Within DFT (r2SCAN), nitrogen at the carbon position in rock-salt tantalum monocarbide (remark: not checked against measurements) is found to have a principal value of the isotropic elastic dipole tensor, P (positive = expansive) of -1.0 eV.
the binding of HO2⁻ to [Sc(HO2)2(H2O)4]⁺ in water to form [Sc(HO2)3(H2O)3] and H2O (ligand, in any protonation state: peroxide) was studied in r2SCAN-D4/SMD//B3LYP-D4 with 12 explicit outer waters (remark: the same calculation in ωB97M-V/SMD missed its lab check; the method's mean absolute error on like measurements is 1.9 log units), where its lg K for complex formation at 25 °C equals 2.4.
Within r2SCAN+rVV10, a vacancy of Se beside a vacancy of Se across the layer in free-standing monolayer 2H-WSe2 is found to have a thermodynamically stable charge state with the Fermi level at mid-gap of 0.00 e.
Within ωB97M-V//ωB97X-D3(BJ), the gas-phase dissociative ionization e⁻ + ZnMe(OtBu) → ZnMe + OtBu⁺ (rearranged) + 2 e⁻ (remark: not checked against measurements) is found to have a thermochemical reaction threshold ΔE(0 K) of 9.66 eV.
Within r2SCAN+rVV10, the reaction Si-O + H2O → Si-OH + H-O of one molecule with one Si-O bond in amorphous Si44O66 (SiOₓ, x = 1.5) (attack on Si bonded to 4 O, cleaving one typical 1.6 Å bond to O that bridges 2 Si at 156°) (remark: this method missed its lab check on reaction energies; the glass is a bond-switching model; the attacked bond doesn't fully break) is found to have a change in Gibbs free energy on reaction at 1 bar per gaseous species and 25 °C of 0.93 eV, a change in Gibbs free energy on reaction at 1 bar per gaseous species and 400 °C of 1.57 eV and a change in Gibbs free energy on reaction at 1 bar per gaseous species and 900 °C of 2.37 eV.
Within r2SCAN+rVV10, a freestanding ZrO2 membrane with (010) faces and 6 cation layers, derived from the monoclinic P21/c polymorph (2 O replaced by 2 F apiece on each surface per 27 Å² cell) (remark: not checked against measurements) is found to have a specific surface energy (mean of both faces, relative to the crystal and free HF and H2O at 0 K) of -1.1 J m-2, a relative energy (references: monoclinic P21/c bulk, free HF and free H2O, 0 K) of -300.3 meV per cation, an energy of the exchange reaction between the bare film and HF, evolving H2O, per O replaced by 2 F (negative if exothermic) of -2.241 eV, an abs. face-to-face vacuum-level offset of 0.00 eV and a change in ionization potential relative to the bare film (from the bulk VBM, averaged over both surfaces) of 0.96 eV.
gaseous SiF2(NEt2) (name: (diethylamido)difluorosilicon) was studied in r2SCAN-D4//ωB97X-D3(BJ) (remark: not checked against measurements), where its IP_vert equals 7.90 eV, its adiabatic ionisation energy equals 7.03 eV, its vertical electron affinity equals 0.66 eV, its adiabatic EA equals 1.57 eV and its anion vertical electron detachment energy (VEDE) equals 2.43 eV.
Copper at the lanthanum position in A-lanthanum(III) oxide (ground-state configuration in each charge state) was studied in DD-r2SCAN (remark: the supercell may bias an open shell's anisotropy; not checked against measurements), where its formation energy shift per percent of tensile biaxial (001) strain, q = -1, at EF = EV equals -51 meV/%, its strain sensitivity of the defect formation energy under [100] uniaxial tensile stress, signed minimum over orientations (q = -1, Fermi level at VBM) equals -48 meV/% and its upper limit over orientations of the formation energy vs. tensile strain slope, uniaxial stress along [100], charge -1, Fermi energy at the valence band edge equals 9 meV/%.
Within r2SCAN+rVV10, a 5-layer stack of MoS2 in AbA CaC AbA BaB AbA stacking (sites lettered from the bottom, anions in capitals) is found to have an interlayer distance between the facing atomic planes of layers 1 and 2 from the bottom of 3.099 Å, an interlayer distance between the facing atomic planes of layers 2 and 3 from the bottom of 3.090 Å, an interlayer distance between the facing atomic planes of layers 3 and 4 from the bottom of 3.110 Å and an interlayer distance between the facing atomic planes of layers 4 and 5 from the bottom of 3.119 Å.
The removal of one surface atom as W(g) on initially bare W(110), after adsorbing 7.1 H per nm² (0.85 nm² cell) was studied in rev-vdW-DF2//r2SCAN+rVV10 (remark: not checked against measurements; an upper bound), where its lowest removal energy found among the sites, with any ligands supplied by the surface equals 10.18 eV.
Within hybrid DFT (HSE06), Ge on Ga's site next to a vacancy of Ga in wurtzite GaN [P63mc] (charge +1, spin 3/2, about C1 symmetry, nucleus: Ga with 4 N at 1.93 to 1.94 Å, 1.94 Å from the atom with the most spin) (remark: the ground state is unsure) is found to have a ⁶⁹Ga quadrupolar coupling constant CQ of 10.9 MHz, an EFG asymmetry parameter η of 0.47, a Voronoi atomic spin population ρ of -0.003 electrons, a s-orbital spin population in the atom's PAW sphere of -0.006 electrons, an integrated p spin density inside the atomic PAW sphere of -0.011 electrons and a d-projected spin magnetization within the atom's PAW sphere of 0.010 electrons.
Within a collision-limit estimate on CCSD(T)//PBE0-D3(BJ) with Lindemann falloff, the gas-phase reaction ZnI2 → ZnI + I (remark: not checked against measurements) is found to have a log10 of an upper bound on the rate constant in s⁻¹ at 300 °C, in 100 Pa of N2 of -17.4.